First-principles data

| formula | symmetry | case | functional | remark | result |
|---|---|---|---|---|---|
| rhombohedral indium gallium zinc oxide | R3m | iridium-for-indium substitution (IrIn), ordered model, neutral, averaged over directions | r²SCAN + T-matrix and Boltzmann transport | this method missed its lab check; the real, disordered material conducts heat much less well | threshold defect concentration (lowering the lattice thermal conductivity at 300 K by 10%) 2.2e+20 cm⁻³ |
| 4H-SiC | P63mc | Cd on Si's site, 4H polytype, hexagonal (h) Si site, charge +1, 3 unpaired electrons, no free-carrier scattering, averaged over directions | HSE06 (partly with r²SCAN force constants) + T-matrix and Boltzmann transport | the same calculation in r2SCAN missed its lab check on dopants that give free carriers; the defect's scattering is probably a little low; leaves out scattering by the defect's spin or reorientation; from a small supercell, whose images affect the defect strongly | threshold defect concentration (lowering the lattice thermal conductivity at 300 K by 10%) 1.3e+18 cm⁻³; threshold defect concentration (lowering the lattice thermal conductivity at 300 K by 50%) 3.8e+19 cm⁻³ |